* Cr$_2$Sr$_5$N$_7$ (space group P$\bar{1}$, triclinic): r2SCAN shifted to the HSE06 gap calculated absorption onset relative to the band gap 0.15 eV, direct absorption edge (α = 10 μm⁻¹) 3.26 eV, absorption coefficient at 589 nm from direct transitions 0.00 per μm, maximum theoretical PV efficiency for a 0.5-micrometer-thick absorber (direct absorption only) 13.3 %
* BaTaP$_2$O$_8$ (space group C2/m, monoclinic): r2SCAN shifted to the HSE06 gap calculated absorption onset relative to the band gap 1.00 eV, direct absorption edge (α = 10 μm⁻¹) 3.14 eV, absorption coefficient at 589 nm from direct transitions 0.00 per μm, maximum theoretical PV efficiency for a 0.5-micrometer-thick absorber (direct absorption only) 4.9 %